r2SCAN predicts that Y<sub>2</sub>CoCu in Amm2, #38 has a density of electronic states at ε<sub>F</sub> of 0.70 per eV per atom.

r2SCAN gives CrAl in P4/nmm a density of electronic states at ε<sub>F</sub> of 0.36 per eV per atom.

r2SCAN predicts that Ca<sub>2</sub>Ag<sub>6</sub>Ga<sub>3</sub> in P-62m, #189 has a density of electronic states at ε<sub>F</sub> of 0.40 per eV per atom.

r2SCAN predicts that Ca<sub>2</sub>RhPdSn<sub>4</sub> in Amm2, #38 has a density of electronic states at ε<sub>F</sub> of 0.38 per eV per atom.

r2SCAN gives Zr<sub>2</sub>Cu<sub>3</sub>Ga in Fmmm, #69 a density of electronic states at ε<sub>F</sub> of 0.69 per eV per atom.

r2SCAN predicts that Ti3VPd12 in P4/mmm has a density of electronic states at ε<sub>F</sub> of 0.20 per eV per atom.

r2SCAN gives PtAu<sub>8</sub>Zn<sub>2</sub> in C2/m, #12 a density of electronic states at ε<sub>F</sub> of 0.30 per eV per atom.

r2SCAN gives Sc<sub>2</sub>NbFe<sub>9</sub> in R-3m, #166 a density of electronic states at ε<sub>F</sub> of 0.52 per eV per atom.

r2SCAN predicts that BaAuGa<sub>2</sub>Sn in Imm2, #44 has a density of electronic states at ε<sub>F</sub> of 0.35 per eV per atom.

r2SCAN gives Pd<sub>9</sub>Al<sub>2</sub>Bi in P4/mmm, #123 a density of electronic states at ε<sub>F</sub> of 0.62 per eV per atom.

r2SCAN gives cubic SrLaNi₄ in F-43m a density of electronic states at ε<sub>F</sub> of 0.87 per eV per atom.

r2SCAN gives FeCoRhGa in F-43m a density of electronic states at ε<sub>F</sub> of 0.19 per eV per atom.